Sn3GeTe4 (P3m1) was studied in DFT-HSE06 (remark: doubtful: it includes the strain energy of another functional's geometry), where its energy of mixing from GeTe and SnTe in the P3m1 structure equals 5.005 meV/atom.